amorphous In-Zn oxide (In:Zn = 5:1), O atom (bonded to 4 In; 3.02 Å from the defect) at an O vacancy (charge +2; the missing O was bonded to 2 In and 1 Zn; nearest metals Zn at 2.3 Å, In at 2.5 Å, In at 2.9 Å, Zn at 3.2 Å and In at 3.2 Å); r²SCAN (remark: such values missed their lab check; a learned potential made the glass; the sign means little, as η is near 1); quadrupole coupling C_Q of ¹⁷O 1.97 MHz; field-gradient asymmetry η 1
amorphous oxide with a metal composition of In:Ga:Zn = 2:3:1, O atom (bonded to 2 In, 1 Ga and 1 Zn; 3.04 Å from the defect) at an O vacancy holding one H (charge -1; as H on metal; the missing O was bonded to 2 In, 1 Ga and 1 Zn; nearest metals In at 1.7 Å, Zn at 2.2 Å, Ga at 2.3 Å, In at 3.1 Å and Ga at 3.4 Å); LAK on r2SCAN geometries (remark: such values missed their lab check; a learned potential made the glass; it may ionize in a larger cell; metals trap two of the electrons, and in HSE06 such forms are almost never as stable as charge +1); quadrupole coupling C_Q of ¹⁷O -2.80 MHz
amorphous oxide with a metal composition of In:Ga:Zn = 1:4:1, O atom (bonded to 2 Ga and 1 Zn at 1.83 to 1.97 Å), defect-free, melt-quenched sample 5; HSE06 on r2SCAN geometries (remark: such values missed their lab check; a learned potential made the glass); quadrupole coupling C_Q of ¹⁷O 4.94 MHz
Ga2O3 in the amorphous state, O atom (bonded to 3 Ga; 3.63 Å from the defect) at an O vacancy (charge 0; the missing O was bonded to 3 Ga; nearest metals Ga at 1.7 Å, Ga at 1.7 Å, Ga at 2.1 Å, Ga at 3.1 Å and Ga at 3.2 Å); HSE06 on r2SCAN geometries (remark: such values missed their lab check; a learned potential made the glass); quadrupole coupling C_Q of ¹⁷O 5.28 MHz
amorphous oxide with a metal composition of In:Ga:Zn = 5:1:3, O atom (bonded to 2 In and 2 Zn; 2.87 Å from the defect) at an O vacancy (charge +2; the missing O was bonded to 2 In and 2 Zn; nearest metals In at 2.1 Å, Zn at 2.2 Å, In at 2.6 Å, Zn at 2.8 Å and In at 3.4 Å); HSE06 on r2SCAN geometries (remark: such values missed their lab check; a learned potential made the glass; the sign means little, as η is near 1); quadrupole coupling C_Q of ¹⁷O 2.51 MHz
a-In-Ga-O (cation ratio In:Ga = 1:1), O atom (bonded to 2 In and 1 Ga; 2.73 Å from the defect) at two interstitial H from a split H2 (charge 0; as one H on metal and a hydroxyl; the metals nearest to either H are In at 1.8 Å, Ga at 2.3 Å, In at 2.7 Å, In at 2.7 Å and In at 2.8 Å); r²SCAN (remark: such values missed their lab check; a learned potential made the glass; the sign means little, as η is near 1); quadrupole coupling C_Q of ¹⁷O 4.34 MHz; field-gradient asymmetry η 0.95
a-In-Ga-O (cation ratio In:Ga = 1:2), O atom (bonded to 1 In and 2 Ga; 3.12 Å from the defect) at an O vacancy (charge +2; the missing O was bonded to 1 In and 2 Ga; nearest metals Ga at 2.1 Å, Ga at 2.4 Å, Ga at 2.8 Å, In at 3.2 Å and Ga at 3.4 Å); HSE06 on r2SCAN geometries (remark: such values missed their lab check; a learned potential made the glass; includes a lasting rearrangement of the glass); quadrupole coupling C_Q of ¹⁷O 6.30 MHz
amorphous In-Zn oxide (In:Zn = 1:1), O atom (bonded to 2 In and 2 Zn; 2.74 Å from the defect) at an O vacancy holding one H (charge +1; as H on metal; the missing O was bonded to 1 In and 3 Zn; nearest metals In at 1.8 Å, Zn at 2.1 Å, Zn at 2.3 Å, Zn at 3.1 Å and Zn at 3.3 Å); HSE06 on r2SCAN geometries (remark: such values missed their lab check; a learned potential made the glass; includes a lasting rearrangement of the glass); quadrupole coupling C_Q of ¹⁷O -0.71 MHz
amorphous In-Ga-Zn oxide (In:Ga:Zn = 4:1:1), O atom (bonded to 1 In, 1 Ga and 1 Zn; to 2 In and 1 Ga without the defect; 4.00 Å from the defect) at an O vacancy with one H 3.6 Å away (charge -1; as H on metal; the missing O was bonded to 2 In, 1 Ga and 1 Zn; the metals nearest to the vacant site are Zn at 1.8 Å, In at 1.8 Å, Zn at 2.5 Å, In at 2.7 Å and In at 3.5 Å); HSE06 on r2SCAN geometries (remark: such values missed their lab check; a learned potential made the glass; it may ionize in a larger cell; metals trap two of the electrons, and in HSE06 such forms are almost never as stable as charge +1); quadrupole coupling C_Q of ¹⁷O 5.12 MHz
amorphous In-Ga-Zn oxide (In:Ga:Zn = 2:1:1), O atom (bonded to 1 In and 2 Ga; 3.99 Å from the defect) at an O vacancy (charge +2; the missing O was bonded to 1 In, 2 Ga and 1 Zn; nearest metals In at 1.9 Å, Ga at 2.2 Å, Zn at 2.2 Å, Ga at 2.3 Å and Zn at 2.9 Å); r²SCAN (remark: such values missed their lab check; a learned potential made the glass); quadrupole coupling C_Q of ¹⁷O 6.93 MHz; field-gradient asymmetry η 0.17
a-Ga-Zn-O (cation ratio Ga:Zn = 1:1), O atom (neighbours Zn at 1.91 Å (which has 4 O), Zn at 1.95 Å (3 O), Zn at 2.04 Å (4 O), Zn at 2.07 Å (4 O); 2.75 Å from the defect) at an O vacancy with one H 2.2 Å away (charge -1; as H on metal; the missing O was bonded to 2 Ga and 2 Zn; the metals nearest to the vacant site are Ga at 1.4 Å, Ga at 1.6 Å, Zn at 2.1 Å, Zn at 2.6 Å and Zn at 2.7 Å); r²SCAN (remark: such values missed their lab check; a learned potential made the glass; metals trap two of the electrons); quadrupole coupling C_Q of ¹⁷O 2.32 MHz; field-gradient asymmetry η 0.76
a-Ga-Zn-O (cation ratio Ga:Zn = 1:2), O atom (bonded to 3 Ga at 1.84 to 2.03 Å), defect-free, melt-quenched sample 4; r²SCAN (remark: such values missed their lab check; a learned potential made the glass); quadrupole coupling C_Q of ¹⁷O 4.86 MHz; field-gradient asymmetry η 0.04
amorphous In-Ga-Zn oxide (In:Ga:Zn = 1:2:1), O atom (bonded to 1 In, 1 Ga and 1 Zn; 3.65 Å from the defect) at an O vacancy with one H 3.3 Å away (charge -1; as H on metal; the missing O was bonded to 2 Ga and 1 Zn; the metals nearest to the vacant site are In at 1.5 Å, Ga at 1.8 Å, Zn at 2.1 Å, In at 3.2 Å and Ga at 3.3 Å); r²SCAN (remark: such values missed their lab check; a learned potential made the glass; metals trap two of the electrons, and in HSE06 such forms are almost never as stable as charge +1); quadrupole coupling C_Q of ¹⁷O 5.51 MHz; field-gradient asymmetry η 0.06
amorphous In-Ga-Zn oxide (In:Ga:Zn = 1:3:2), O atom (bonded to 2 Ga and 2 Zn; 3.34 Å from the defect) at an O vacancy with one H 3.8 Å away (charge -1; as H on metal; the missing O was bonded to 3 Ga; the metals nearest to the vacant site are Ga at 1.4 Å, In at 2.1 Å, Zn at 2.4 Å, Ga at 3.3 Å and Ga at 3.4 Å); r²SCAN (remark: such values missed their lab check; a learned potential made the glass; metals trap two of the electrons, and in HSE06 such forms are almost never as stable as charge +1); quadrupole coupling C_Q of ¹⁷O 3.34 MHz; field-gradient asymmetry η 0.74
amorphous In2O3, O atom (bonded to 3 In at 2.10 to 2.17 Å), defect-free, quenched sample 7; r²SCAN (remark: such values missed their lab check; a learned potential made the glass); quadrupole coupling C_Q of ¹⁷O 1.90 MHz; field-gradient asymmetry η 0.33
a-In-Zn-O (cation ratio In:Zn = 1:2), O atom (bonded to 3 In and 1 Zn; 2.70 Å from the defect) at an O vacancy holding one H (charge +1; as H on metal; the missing O was bonded to 5 Zn; nearest metals Zn at 1.9 Å, Zn at 2.0 Å, Zn at 2.1 Å, Zn at 2.4 Å and Zn at 2.5 Å); LAK on r2SCAN geometries (remark: such values missed their lab check; a learned potential made the glass); quadrupole coupling C_Q of ¹⁷O 2.12 MHz